Calculated properties

crystal  space group  theory  result
Rh₆ScAs₄  P6̄m2  DFT-r2SCAN  rigidity modulus 57.2 GPa; tensile modulus 157 GPa; Poisson's ratio (μ) 0.37; crystallographic density Dx 9.54 g/cm³; bulk modulus 198 GPa; elastic anisotropy index Aᵁ 0.30
Ag₂RhLa₈  C2/m  DFT-r2SCAN  single-crystal elastic constant C11 53.9 GPa; single-crystal elastic constant C12 33.9 GPa; single-crystal elastic constant C13 26.1 GPa; single-crystal elastic constant C22 50.7 GPa; single-crystal elastic constant C23 32.9 GPa; single-crystal elastic constant C33 43.0 GPa
ordered K₀.₅Na₀.₅GeCl₃  C2/c  r2SCAN+rVV10 shifted to the HSE06 gap  direct absorption onset at α = 1 μm⁻¹ 4.70 eV; theoretical E_onset − Eg 0.12 eV; direct absorption onset at α = 10 μm⁻¹ 4.91 eV; direct absorption coefficient at 589 nm 0.00 per μm; ideal PCE at 0.5 μm absorber thickness (direct transitions only) 0.0 %
C₇H₅MnNO₅  P2₁/c  r2SCAN+rVV10  electron DOS mass mde 8.6 m₀; effective conduction band density of states (300 K) 6.4e+20 per cm³; CB1–CB2 separation within the CBM spin channel 0.00 eV; effective mass of holes 22 m₀; valence band DOS mass 18 m₀; hole effective density of states (Nv) at 300 K 1.8e+21 per cm³
Hf6PtBi2  P-62m  DFT-r2SCAN  mean Bader atomic volume of hafnium 18.1 Å³; mean Bader atomic volume of platinum 27.1 Å³; mean Bader atomic volume of bismuth 30.8 Å³
Cu6OF11  P1  DFT-r2SCAN  CBM effective mass 6.20 m₀
FeCuBi₂O₆  R3  r2SCAN+U  m(Cu) -0.91 μ_B; m(Fe) 3.78 μ_B
Tl₂LiAsBr₆  R3̄  r2SCAN with spin–orbit coupling  spin-orbit-induced spin splitting in the valence band 0.00 meV; spin-splitting coefficient αVB 0.00 eV Å; energy separation of the spin-split conduction bands 0.00 meV; linear spin-splitting coefficient of the conduction band 0.00 eV Å
MnNaP₂O₇  P2₁  r2SCAN+U  Vzz(Na) 0.87 ×10²¹ V/m²; EFG asymmetry (Na) 0.99; magnitude of the Na quadrupole coupling constant 2.19 MHz; highest-frequency Na NQR line 1.26 MHz; Vzz(Mn) -4.54 ×10²¹ V/m²; EFG asymmetry (Mn) 0.15
AuCu₃Ti₄  P4mm  DFT-r2SCAN  ε2 at 3 eV excluding the intraband (Drude) term 14; ε2 at 5 eV excluding the intraband (Drude) term 10
K2SnBr4  P21212  r2SCAN+rVV10  CBM effective mass 0.73 m₀
CuPtRh₂  R3m  DFT-r2SCAN  number of electrons in occupied 4d states per Rh atom 8.2; centroid of the occupied Rh 4d PDOS (EF = 0) -2.99 eV; number of electrons in occupied 5d states per Pt atom 9.0; centroid of the occupied Pt 5d PDOS (EF = 0) -3.73 eV; number of electrons in occupied 3d states per Cu atom 9.7; centroid of the occupied Cu 3d PDOS (EF = 0) -2.58 eV